With r2SCAN meta-GGA, we obtain for the (112) surface of Zn2SeS (P-4m2) (ending in Zn2SeS over Zn2SeS) a specific surface energy of 0.47 J m⁻².